Calculated properties

a-Nb₂O₅, one N2 molecule, at one cell's bottleneck, in a ring of 7 Nb and 7 O atoms, centred 2 Å from the nearest atom of the undisturbed glass, closest contact N to O 2.38 Å | rev-vdW-DF2 on r2SCAN+rVV10 geometries (remark: not checked against measurements; a learned potential made the glass; bonds of the glass change; a lower path may be missing; the energy may include a settling of the glass) | energy barrier for diffusion along the easiest path through the glass (highest point minus lowest-energy site) 2.61 eV